Simulation summary

WLi2O4 (I-4, No. 82) by r2SCAN => density 5.97 g/cc, cohesive energy 5.57 eV/atom